1. amorphous SiO2 with 4.1 OH/nm², reaction O-H* + Ti(NMe2)4 → O-Ti(NMe2)3* + HNMe2 (Ti(NMe2)4 = tetrakis(dimethylamido)titanium) at a full inhibitor layer of acetic acid (bound by AcOH + OH* → C2H3O2* + H2O; 3.4 per nm²), lateral cell area 1.45 nm², under 10 Pa of gas: transition-state theory on ωB97M-V//r2SCAN+rVV10 (remark: not checked against measurements; from a constrained structure, not a true saddle; one patch of a glass that a learned potential made; the slab has a lower form; with estimated vibrations) lg(r_net / s⁻¹) per site, competing pathways excluded, T = 150 °C -8.0, lg(r_net / s⁻¹) per site, competing pathways excluded, T = 250 °C -7.5, lg(r_net / s⁻¹) per site, competing pathways excluded, T = 350 °C -7.1